According to LAK with a full core hole on r2SCAN geometries, an O atom (neighbours Ga at 1.90 Å (which has 4 O), In at 2.20 Å (7 O), In at 2.21 Å (6 O), In at 2.57 Å (6 O); 3.27 Å from the defect) at an O vacancy (charge 0; the missing O was bonded to 2 Ga and 1 Zn; nearest metals Ga at 1.4 Å, Zn at 1.4 Å, Ga at 2.1 Å, Zn at 3.5 Å and Zn at 3.6 Å) in InGaZnO₄ quenched into the amorphous state at 3 K ps⁻¹ (broadened by 1 eV, energy scale aligned to the experimental peak of ZnO) (remark: not checked against measurements; a learned potential made the glass) has a peak cross-section of the O K-edge absorption (1st of 3 peaks) of 1.09 Mb, a peak cross-section of the O K-edge absorption (2nd of 3 peaks) of 0.99 Mb and a peak cross-section of the O K-edge absorption (3rd of 3 peaks) of 0.91 Mb.